compound & space group & theory & theoretical electronic band gap [eV] \\
\hline
ZnMn4S5 & R3m & r2SCAN+rVV10 & 2.06 \\